Computed values

hydroxylated (101) face of α-cristobalite SiO2 with 4.9 OH nm⁻² present as single silanols, gain peak (mostly the O-H stretch of weakly hydrogen-bonded OH bonded to Si; the 3rd highest in wavenumber of 3 such) in the infrared difference spectrum (after less before, reacting groups only, field normal to the surface, 20 cm-1 line width) of the step Hf-O-H* + ZrCl4 → Hf-O-ZrCl3* + HCl (earlier: HfCl4 binds at O-H and loses Cl as HCl, then H2O replaces the grafted group's Cl with OH, releasing HCl (three times)), lateral cell size 1.6 nm²; r²SCAN+rVV10 (remark: not checked against measurements; the product may have lower forms); ΔIIR gained per cell (equal-height single line) 170 km/mol